Computed values

orthorhombic Hf0.5Zr0.5O2 between W(001) electrodes, model's 10 W atoms bonded to nine W and one O in the electrode in a stack by PBEsol on r2SCAN geometries (remark: atoms' shifts narrowly missed their lab check; one small model of the interface) → mean initial-state W 4f binding-energy shift (relative to the mean line inside the electrode) 0.06 eV, lowest initial-state W 4f binding-energy shift (relative to the mean line inside the electrode) -0.21 eV, highest initial-state W 4f binding-energy shift (relative to the mean line inside the electrode) 0.30 eV